bare WC(0001), ending in W, ordered monolayer of the phosphonic acid C6H7O3P (R-PO(OH)2 → RPO3H* + ½ H2, R = phenyl), Γ = 3.9 molecules nm⁻², 2/cell | optB88-vdW on rev-vdW-DF2 geometries (remark: this kind of calculation missed its lab check; such changes were mostly too negative; noisy by about 0.05 eV) | work function shift ΔΦ on coating -2.81 eV
pristine (111) facet of Ag, ordered monolayer of the phosphonic acid C18H39O3P (R-PO(OH)2 → RPO3* + H2, R = octadecyl), Γ = 3.97 molecules nm⁻², 2/cell | optB88-vdW on rev-vdW-DF2 geometries (remark: this kind of calculation missed its lab check; such changes were mostly too negative; noisy by about 0.05 eV) | work function shift ΔΦ on coating 0.45 eV
pristine (111) facet of Rh, ordered monolayer of the phosphonic acid C4H11O3P (R-PO(OH)2 → RPO3* + H2, R = butyl), Γ = 3.22 molecules nm⁻², 1/cell | rev-vdW-DF2 (remark: this kind of calculation missed its lab check; such changes were mostly too negative) | work function shift ΔΦ on coating -0.75 eV
uncoated rutile-phase GeO2(110), ordered monolayer of the amine C8H19N (R-NH2 → RNH2*, R = octyl), Γ = 3.74 molecules nm⁻², 2/cell | r2SCAN+rVV10 on rev-vdW-DF2 geometries (remark: this kind of calculation missed its lab check; sensitive to the slab's thickness; such changes were mostly too negative) | work function change upon coating (vacuum level shift, no band bending) -3.31 eV
bare Cu(110), ordered monolayer of the phosphonic acid C4H11O3P (R-PO(OH)2 → RPO3H* + ½ H2, R = butyl), 3.72 molecules per nm², 1 per cell | rev-vdW-DF2 (remark: this kind of calculation missed its lab check; such changes were mostly too negative; a thicker slab binds a little more weakly) | work function shift ΔΦ on coating -0.69 eV
pristine (111) facet of Ni, ordered monolayer of the thiol C11H24S (R-SH → RS* + ½ H2, R = undecyl), Γ = 4.81 molecules nm⁻², 1/cell | r2SCAN+rVV10 on rev-vdW-DF2 geometries (remark: this kind of calculation missed its lab check; such changes were mostly too negative) | work function shift ΔΦ on coating -1.67 eV
clean monoclinic ZrO2(-111), ordered monolayer of the thiol C7H8S (R-SH → RS* + H*, R = benzyl, H* on a surface anion), Γ = 4.51 molecules nm⁻², 2/cell | BEEF-vdW on rev-vdW-DF2 geometries (remark: this kind of calculation missed its lab check; such changes were mostly too negative; protons moved, so the layer isn't quite the equation's product) | work function change upon coating (vacuum level shift, no band bending) -1.20 eV
pristine (111) facet of Al, ordered monolayer of the thiol C11H22S (R-SH → RS* + ½ H2, R = undec-10-enyl), Γ = 4.15 molecules nm⁻², 2/cell | r2SCAN+rVV10 on rev-vdW-DF2 geometries (remark: this kind of calculation missed its lab check; such changes were mostly too negative; a thicker slab binds a little more weakly) | work function shift ΔΦ on coating -0.60 eV
adsorbate-free AlN(10-10), ordered monolayer of the phosphonic acid C7H9O3P (R-PO(OH)2 → RPO3H* + H*, R = benzyl, H* on a surface anion), Γ = 3.24 molecules nm⁻², 1/cell | BEEF-vdW on rev-vdW-DF2 geometries (remark: this kind of calculation missed its lab check; such changes were mostly too negative; protons moved, so the layer isn't quite the equation's product) | work function change upon coating (vacuum level shift, no band bending) 1.11 eV
bare W(110), ordered monolayer of the phosphonic acid C7H9O3P (R-PO(OH)2 → RPO3H* + ½ H2, R = benzyl), 4.04 molecules per nm², 2 per cell | optB88-vdW on rev-vdW-DF2 geometries (remark: this kind of calculation missed its lab check; such changes were mostly too negative; noisy by about 0.05 eV) | work function shift ΔΦ on coating -2.42 eV
adsorbate-free NiAl(110), ordered monolayer of the phosphonic acid C11H25O3P (R-PO(OH)2 → RPO3H* + ½ H2, R = undecyl), Γ = 3.46 molecules nm⁻², 2/cell | rev-vdW-DF2 (remark: this kind of calculation missed its lab check; such changes were mostly too negative) | work function shift ΔΦ on coating -1.67 eV
pristine (111) facet of Ir, ordered monolayer of the alcohol C4H10O (R-OH → RO* + ½ H2, R = butyl), Γ = 3.93 molecules nm⁻², 1/cell | optB88-vdW on rev-vdW-DF2 geometries (remark: this kind of calculation missed its lab check; such changes were mostly too negative; noisy by about 0.05 eV) | work function shift ΔΦ on coating -1.04 eV
4H-SiC(0001), with one OH on each top Si atom, ordered monolayer of the aminosilane C10H12F5NSi (O-H* + R-SiMe2(NMe2) → O-SiMe2R* + HNMe2, R = pentafluorophenyl), 3.05 molecules per nm², 2 per cell | optB88-vdW on rev-vdW-DF2 geometries (remark: this kind of calculation missed its lab check; on the hexagonally stacked one of this polytype's two terraces; such changes were mostly too negative; the uncoated slab has two close forms, which differ in work function) | work function change upon coating (vacuum level shift, no band bending) 1.04 eV
pristine (111) facet of Au, ordered monolayer of the carboxylic acid C12H24O2 (R-COOH → RCOO* + ½ H2, R = undecyl), Γ = 5.49 molecules nm⁻², 2/cell | optB88-vdW on rev-vdW-DF2 geometries (remark: this kind of calculation missed its lab check; such changes were mostly too negative; noisy by about 0.05 eV; without the herringbone reconstruction) | work function shift ΔΦ on coating -0.88 eV
pristine (110) facet of Mo, ordered monolayer of the thiol C7H8S (R-SH → RS* + ½ H2, R = benzyl), Γ = 4.77 molecules nm⁻², 2/cell | optB88-vdW on rev-vdW-DF2 geometries (remark: this kind of calculation missed its lab check; such changes were mostly too negative; noisy by about 0.05 eV) | work function shift ΔΦ on coating -1.60 eV
adsorbate-free RuAl(110), ordered monolayer of the carboxylic acid C9H18O2 (R-COOH → RCOO* + ½ H2, R = octyl), Γ = 3.19 molecules nm⁻², 2/cell | optB88-vdW on rev-vdW-DF2 geometries (remark: this kind of calculation missed its lab check; r2SCAN+rVV10's magnetism here may be an artefact; such changes were mostly too negative; noisy by about 0.05 eV) | work function shift ΔΦ on coating -1.24 eV
bare monoclinic HfO2(001), ordered monolayer of the phosphonic acid C11H23O3P (R-PO(OH)2 → RPO3H* + H*, R = undec-10-enyl, H* on a surface anion), 3.79 molecules per nm², 1 per cell | optB88-vdW on rev-vdW-DF2 geometries (remark: this kind of calculation missed its lab check; such changes were mostly too negative; the surface may rebuild to a lower form; includes a rearrangement of the surface) | work function change upon coating (vacuum level shift, no band bending) -1.28 eV
uncoated rutile-phase TiO2(110), ordered monolayer of the carboxylic acid C12H24O2 (R-COOH → RCOO* + H*, R = undecyl, H* on a surface anion), Γ = 2.61 molecules nm⁻², 1/cell | BEEF-vdW on rev-vdW-DF2 geometries (remark: this kind of calculation missed its lab check; sensitive to the slab's thickness; such changes were mostly too negative) | work function change upon coating (vacuum level shift, no band bending) -1.38 eV
adsorbate-free GaN(10-10), ordered monolayer of the phosphonic acid C18H39O3P (R-PO(OH)2 → RPO3H* + H*, R = octadecyl, H* on a surface anion), Γ = 3.04 molecules nm⁻², 1/cell | BEEF-vdW on rev-vdW-DF2 geometries (remark: this kind of calculation missed its lab check; such changes were mostly too negative; protons moved, so the layer isn't quite the equation's product) | work function change upon coating (vacuum level shift, no band bending) 0.65 eV
pristine (110) facet of Nb, ordered monolayer of the phosphonic acid C4H11O3P (R-PO(OH)2 → RPO3H* + ½ H2, R = butyl), Γ = 5.21 molecules nm⁻², 2/cell | BEEF-vdW on rev-vdW-DF2 geometries (remark: this kind of calculation missed its lab check; such changes were mostly too negative) | work function shift ΔΦ on coating -2.41 eV
Al2O3(1-102) (α phase, clean surface), ordered monolayer of the amine C18H39N (R-NH2 → RNH2*, R = octadecyl), Γ = 2.74 molecules nm⁻², 2/cell | r2SCAN+rVV10 on rev-vdW-DF2 geometries (remark: this kind of calculation missed its lab check; such changes were mostly too negative) | work function change upon coating (vacuum level shift, no band bending) -1.84 eV
bare β-Ga2O3(010), ordered monolayer of the alcohol C4H10O (R-OH → RO* + H*, R = butyl, H* on a surface anion), Γ = 2.91 molecules nm⁻², 2/cell | r2SCAN+rVV10 on rev-vdW-DF2 geometries (remark: this kind of calculation missed its lab check; such changes were mostly too negative) | work function change upon coating (vacuum level shift, no band bending) -1.42 eV
adsorbate-free RuO2(110), ordered monolayer of the sulfonic acid C12H26O3S (R-SO3H → RSO3* + H*, R = dodecyl, H* on a surface anion), Γ = 3.4 molecules nm⁻², 2/cell | r2SCAN+rVV10 on rev-vdW-DF2 geometries (remark: this kind of calculation missed its lab check; r2SCAN+rVV10's magnetism here may be an artefact; such changes were mostly too negative; without spin, though the layer may be magnetic) | work function shift ΔΦ on coating 0.02 eV
H-capped diamond(111), each top C atom bonded to exactly one H, ordered monolayer of the alkyne C20H38 (C-H* + R-C≡CH → C-CH=CHR*, R = octadecyl), Γ = 5.21 molecules nm⁻², 2/cell | optB88-vdW on rev-vdW-DF2 geometries (remark: this kind of calculation missed its lab check; such changes were mostly too negative) | work function change upon coating (vacuum level shift, no band bending) -0.37 eV